Pt in No. 225, N trapped at a vacancy, equilibrated vacancies, P_NH3 = P_H2 = 1 bar, provided no compound phase forms
functional: DFT (r2SCAN)
remark: not checked against measurements; run without spin, though r2SCAN would give the crystal moments; a site further from the vacancy may bind it more
log10 of the solubility in N atoms per host atom (100 °C): -40.0
log10 of the solubility in N atoms per host atom (400 °C): -21.1
log10 of the solubility in N atoms per host atom (800 °C): -12.2

RuAl in Pm-3m, randomly placed S atoms on Al sites, 2.8 per 100 lattice sites, or 6% of the Al sites
functional: DFT (PBEsol)
root-mean-square displacement of the atoms from their lattice sites: 0.08 Å
largest principal strain against the perfect crystal at equal volume (in any cell, uncertain by up to 2 points): 0.2 %

Al1 Cu1 in No. 12, (3 1 0) facet, outer planes as cut: Cu/Al/Cu/Cu at depths of 0.0/0.3/0.6/0.8 Å, axes: 12.1 × 4.1 × 6.9 Å
functional: r2SCAN+rVV10//rev-vdW-DF2
remark: not checked against measurements
surface energy (at mid-range chemical potentials): 2.0 J/m²

Co/Si-terminated CoSi(100) with adsorbed NH
functional: optB88-vdW//rev-vdW-DF2
remark: the same calculation in rev-vdW-DF2 missed its lab check
formation energy (against NH3(g) and H2(g)): -0.19 eV

alpha-Al2O3 in R-3c, interstitial Li
functional: DFT (r2SCAN)
Bader charge of the Li atom (defect charge +1): 0.86 e

clean GaN(10-10), strained by +3.0% in its plane, neutral O atom on N's site, 1.40 nm² cell
functional: rev-vdW-DF2//r2SCAN+rVV10
remark: r2SCAN+rVV10 missed its lab check; may include the trapping of the dopant's carrier
segregation energy from the sixth atomic layer to the top atomic layer (negative if favourable): -1.24 eV
segregation energy from the sixth atomic layer to the second atomic layer (negative if favourable): -0.11 eV
segregation energy from the sixth atomic layer to the third atomic layer (negative if favourable): -0.33 eV

gaseous c-C4F7⁺, singlet, cation of: heptafluorocyclobutyl radical
functional: ωB97X-D3(BJ)
shortest C-F bond length: 1.227 Å
longest C-F bond length: 1.325 Å
shortest C-C bond length: 1.569 Å
longest C-C bond length: 1.593 Å

thermal Ru ALD on Ru(0001) using sequential pulses of CpRu(CO)2Et, O2 and H2, doses: 10 Pa for 2 s then 100 Pa for 10 s then 100 Pa for 10 s, with 5 s purges
functional: a mean-field microkinetic model on optB88-vdW//rev-vdW-DF2 (worse than guessing on published processes)
remark: this model missed its lab check; the model has no sink for the precursor's carbon, so any that stays limits growth; near this end, the cycles swing, perhaps falsely, and their mean is taken
lowest temperature of the ALD window (scanned from 50 to 400 °C): 225 °C

substitutional S on the Si site at the Si-terminated CoSi2(111)/Ru(0001) coincidence interface, most stable site, solute coverage 1 per 0.86 nm², surface-cell ratio 7:13, rotation angle 5.2°, Ru strain 2% and 2%
functional: DFT (r2SCAN)
remark: an idealized interface, with no sites tried inside the Ru
shortest S-Co distance from the solute: 2.25 Å
shortest S-Ru distance from the solute: 2.30 Å
shortest S-Si distance from the solute: 3.01 Å
Bader charge of the S solute: -0.62 e
Voronoi volume of the S solute: 12.4 Å³

rutile TiO2 with 2 Al for Ti and 1 O vacancy in 8 formula units, lowest arrangement found, (100) film at 0% biaxial strain, space group Cm
functional: DFT (PBEsol)
remark: not checked against measurements
strain energy relative to the stress-free cell: 0.0 meV per formula unit
mean in-plane stress (positive if tensile): 0.0 GPa

Ga1 In1 O4 Zn1 in No. 10, pair made of an interstitial hydrogen atom and an oxygen self-interstitial (H_i–O_i), cation-ordered cell, M = 1 μB at charge 0, M = 0 μB at charge -1
functional: DD-r2SCAN
remark: one charge is never the lowest (negative U)
transition level above valence band (0/-1): 1.98 eV
transition level below conduction band (0/-1): 2.10 eV

the gas-phase reaction Si(CH3)3(NHSi(CH3)3) + cyclo[NHSiH2NHSiH2] → Si(CH3)3(NHSiH2NHSiH2NHSi(CH3)3), second reactant: a molecular model of a silazane ring of two Si; surface modeled: silicon nitride
functional: transition-state theory with Eckart tunneling on PW6B95-D3(BJ)//ωB97X-D3(BJ)
remark: not checked against measurements; a structure keeps a stray imaginary mode
log10 of the rate constant in cm³ molecule⁻¹ s⁻¹ (100 °C, high-pressure limit): -27.7
log10 of the rate constant in cm³ molecule⁻¹ s⁻¹ (200 °C, high-pressure limit): -25.6
log10 of the rate constant in cm³ molecule⁻¹ s⁻¹ (300 °C, high-pressure limit): -24.2
log10 of the rate constant in cm³ molecule⁻¹ s⁻¹ (400 °C, high-pressure limit): -23.1

Ti substitutional at the Hf site of freestanding single-layer 1T-HfS2
functional: rev-vdW-DF2
remark: such values missed their lab check
transition level above valence band (+2/0): -0.65 eV
transition level below conduction band (+2/0): 1.88 eV
transition level relative to the vacuum level (+2/0): -7.17 eV
transition level above valence band (0/-1): 1.28 eV
transition level below conduction band (0/-1): -0.06 eV
transition level relative to the vacuum level (0/-1): -5.24 eV

carbon-doped oxide (SiCOH) with one CH3 for every three Si (amorphous Si30C10O55H30 model), reaction Si-CH3 + HF → Si-F + CH4 of one molecule with one Si-CH3 bond, transition state of attack on Si bonded to 3 O and 1 C, at one 1.84 Å bond chosen for a low-energy TS, the leaving C linked to 3 H and 1 Si with angles of 110°, 111° and 112° to that bond
functional: r2SCAN+rVV10
remark: the glass is a bond-switching model
imaginary wavenumber with the rest of the glass held still: 693 cm-1
distance from the attacked Si to the leaving C: 2.06 Å
distance from the attacked Si to the molecule's F: 1.96 Å
distance from the molecule's F to the transferred H: 1.25 Å
distance from the leaving C to the transferred H: 1.30 Å

clean Cu(111), reaction [C4H9S]* + Hf(MeCp)2Me(OMe) → Me* + [C4H9S]Hf(MeCp)2(OMe) (Hf(MeCp)2Me(OMe) = methoxo(methyl)bis(methylcyclopentadienyl)hafnium) at a full inhibitor layer of butanethiol (bound by BuSH → C4H9S* + ½ H2; 6.1 per nm²), less one molecule per cell,, 1.48 nm² supercell, gas pressure 10 Pa
functional: transition-state theory on optB88-vdW//r2SCAN+rVV10
remark: not checked against measurements; from a constrained structure, not a true saddle; with estimated vibrations
log10 of the rate constant of the reaction from the adsorbed state in s⁻¹ (250 °C): -29.3

step from cyclo[C(CHC)CCHCHCH]* and O* (initial state) to cyclo[C(CHC)CCCHCH]* and OH* (final state) on the Ir(111) facet
functional: r2SCAN+rVV10//rev-vdW-DF2
remark: not checked against measurements
reaction energy (each species adsorbed separately): 0.84 eV

amorphous Si3N4 with 4.3 NH2 and 4.3 NH per nm², reaction N-H* + Hf(OiPr)4 → N-Hf(OiPr)3* + iPrOH (Hf(OiPr)4 = tetraisopropoxohafnium) at a full inhibitor layer of acetylacetone (enol) (bound by Hacac + NH2* → C5H7O2* + NH3; 3.4 per nm²), less one molecule per cell,, 1.16 nm² cell
functional: optB88-vdW//r2SCAN+rVV10
remark: not checked against measurements; its edge-sharing tetrahedra may be unusually reactive; one patch of a glass that a learned potential made; the slab has a lower form
reaction energy (from the separated reactants to the separated products): 0.84 eV

interstitial oxygen at the coincidence interface joining the (110) face of tetragonal MoSi2 to the tantalum-terminated (0001) face of TaN in the WC structure, preferred site, area per solute 0.71 nm², surface cell ratio 4:9, relative rotation 0.1°, residual TaN strain 2.8% / 2.5%
functional: DFT (r2SCAN)
remark: an idealized interface, with no sites tried inside the TaN
shortest O-Ta distance from the solute: 2.03 Å
shortest O-Mo distance from the solute: 2.13 Å
shortest O-Si distance from the solute: 2.49 Å
shortest O-N distance from the solute: 2.71 Å
Bader charge of the O solute: -1.29 e
Voronoi volume of the O solute: 10.6 Å³

F-covered monoclinic HfO2(-111), 18.3 F atoms/nm², reaction Hf* + F* + SiI4(g) → HfI* + SiFI3(g) at a top Hf atom (originally bonded to already come out onto the surface, 6.3 Å from its site, and has 6 F), after surface restructuring, in a cell of 1.31 nm²
functional: rev-vdW-DF2//r2SCAN+rVV10
remark: not checked against measurements; the surface has many rebuilt forms, and lower ones may exist; the surface is metastable, as it has a lower form
reaction energy of the ligand's uptake: -0.03 eV

clean Ge0.875Sn0.125(001)-(2×1) surface, pseudomorphically strained to Ge (−1.9% strain), reaction BH3(g) → BH2* + H* (dissociative adsorption) at the two atoms of one dimer (bare Ge and bare Ge), A = 2.56 nm² per surface cell
functional: rev-vdW-DF2//r2SCAN+rVV10
remark: not checked against measurements; one random arrangement of the alloy; other bonds change too
reaction energy (from the separated reactants to the product): -1.14 eV

4H-SiC in P63mc, Pd on Si's site, on the hexagonal site of Si, net spin 0 μB at charge +2 and 1 μB at charge +1
functional: DFT (r2SCAN)
remark: such values missed their lab check
emission width at 0 K (electron capture at charge +2): 0.33 eV

gas-phase reaction InCl3 + H2S → InCl2(SH) + HCl
functional: CCSD(T)//PBE0-D3(BJ)
remark: not checked against measurements
reaction enthalpy at 298 K: 13.8 kJ/mol

stack of SiO2 on the polar faces of Al0.25Ga0.75N, interface 1, the metal face, (0001), of Al0.25Ga0.75N against SiO2
functional: DFT (r2SCAN)
remark: one small model of the interface; the same calculation in HSE06 missed its lab check
valence band offset (VBM of Al0.25Ga0.75N less that of amorphous SiO2): 0.74 eV
conduction band offset (CBM of amorphous SiO2 less that of Al0.25Ga0.75N): 2.73 eV

gas-phase dissociative ionization e⁻ + RhCp(py) → RhCp + pyridine⁺ + 2 e⁻, py: pyridine
functional: B2GP-PLYP-D3(BJ)//ωB97X-D3(BJ)
remark: not checked against measurements
thermochemical threshold energy at 0 K: 11.70 eV